Q: What does DFT (PBEsol) give for NaI (space group Fm-3m) (+2.4% biaxial strain in the (001) plane, other dimensions held)?
A: The strain energy Es is 3.488 meV atom⁻¹ and the mean in-plane stress (negative in compression) is 0.899 GPa.

Task: estimate the GFN1-xTB (tight binding) result for Mo₄S₄Se₃Te (space group P3m1) (+1.5% biaxial strain parallel to (0001)) (remark: doubtful: it relaxed to a cell whose proportions differ from the given one's by over 8%).
Answer: strain energy Es 4.168 meV atom⁻¹ and mean in-plane stress (negative in compression) 2.277 GPa

Q: What does PET-MAD-S 1.6 (machine-learned potential) give for Hf2ZrRuN4 (space group Pmmm) (-1.6% biaxial strain in the (001) plane)?
A: The strain energy Es is 7.882 meV atom⁻¹ and the mean in-plane stress (negative in compression) is -7.091 GPa.

Task: estimate the SevenNet-0 (machine-learned potential) result for PtNi3 (space group C2/m) (+1% uniaxial strain along [010]).
Answer: strain energy Es 0.835 meV atom⁻¹ and uniaxial stress σ (positive in tension) 2.091 GPa

Q: What does DFT (PBEsol) give for perovskite KZnF3 (space group Pm-3m) (-1.5% uniaxial strain along [001])?
A: The strain energy Es is 1.235 meV atom⁻¹.

Q: What does r2SCAN meta-GGA give for Sn2Sb2Se5 (space group Cm) (-1% uniaxial strain along [100])?
A: The strain energy Es is 0.476 meV atom⁻¹ and the uniaxial stress σ (positive in tension) is -0.508 GPa.

Q: What does GFN1-xTB (tight binding) give for ordered GaP₀.₂As₀.₈ (space group R3m) (biaxially strained by +1.5% in the (0001) plane, cell otherwise fixed)?
A: The strain energy Es is 4.463 meV atom⁻¹ and the mean in-plane stress (negative in compression) is 1.960 GPa.

Q: What does SevenNet-0 (machine-learned potential) give for CdZnSeTe (space group P3m1) (+0.8% strain applied along the [112̄0] axis)?
A: The strain energy Es is 0.207 meV atom⁻¹ and the uniaxial stress σ (positive in tension) is 0.280 GPa.

Q: What does PET-OMat-S (machine-learned potential) give for TaMo₂N₃ (tantalum molybdenum nitride) (space group P6̄m2) (-2% strain applied along the [0001] axis)?
A: The strain energy Es is 7.336 meV atom⁻¹ and the uniaxial stress σ (positive in tension) is -11.23 GPa.

Q: What does PET-OMAD-S (machine-learned potential) give for ordered Ga₁.₅Al₀.₅O₃ (space group Cm) (+2.25% shear, axes [100] and [010])?
A: The strain energy Es is 1.624 meV atom⁻¹ and the shear stress component is 2.248 GPa.

Task: estimate the DFT-LDA result for gamma-GaSe (space group R3m) (-1.5% biaxial strain parallel to (0001)).
Answer: strain energy Es 4.167 meV atom⁻¹ and mean in-plane stress (negative in compression) -1.949 GPa

Q: What does PBE+D3(BJ) give for InP (indium phosphide) (+2.4% strain applied along the [001] axis)?
A: The strain energy Es is 2.559 meV atom⁻¹ and the uniaxial stress σ (positive in tension) is 1.384 GPa.

Q: What does DFT-LDA give for intermetallic Au₄InBi (space group R3) (+3% strain applied along the [0001] axis) (remark: doubtful)?
A: The strain energy Es is 3.927 meV atom⁻¹.

Q: What does PET-MAD-S 1.6 (machine-learned potential) give for a 2D form of TeI (biaxially strained in plane by -1.5%)?
A: The strain energy Es is 1.404 meV atom⁻¹ and the average in-plane stress σ2D (+ tensile, − compressive) is -0.299 N/m.

Task: estimate the PET-OMAD-S (machine-learned potential) result for ordered Ge₀.₇₅Si₀.₂₅ (space group P3m1) (+3.6% shear, axes [11̄00] and [0001]).
Answer: strain energy Es 3.526 meV atom⁻¹ and shear stress component 1.412 GPa

Q: What does PET-OMat-S (machine-learned potential) give for InGaAsSb (space group R3m) (+1% biaxial strain in the (0001) plane)?
A: The strain energy Es is 1.633 meV atom⁻¹ and the mean in-plane stress (negative in compression) is 0.825 GPa.